crystal, symmetry, case, functional, remark, result
C, Fd-3m, "Bi on C's site next to a vacancy of C, in the lowest form on its migration path", r²SCAN, depends on the cell's size; this method missed its lab check, "relaxation volume (charge -1, Fermi level at the valence band top) 14.2 Å³; relaxation volume (charge -1, Fermi level at the conduction band bottom) 13.3 Å³"
2H-MoTe2 (P63/mmc) substitutionally doped with vanadium to 2.6×10²⁰ cm⁻³ (2% of the molybdenum sites), -, "layered crystal in bulk form, neutral dopant superlattice, r2SCAN+rVV10 cell parameters of the undoped host, SOC excluded", LAK on r2SCAN+rVV10 geometries, not checked against measurements, energy of the conduction valley at K relative to the band edge (undoped host) 0.171 eV; change on doping in the energy of the conduction valley at K relative to the band edge -0.003 eV; depth of the valence valley at K below the valence band edge (undoped host) 0.025 eV; change on doping in the depth of the valence valley at K below the valence band edge -0.005 eV